DFT results

formula	case	method	remark	largest adsorption-induced change in C-H bond length [Å]
RuCp2 adsorbed on bare TaC(100)	coverage 0.78 per nm², intact	r²SCAN+rVV10	partly dissociated, with a bond stretched by over 18%	0.067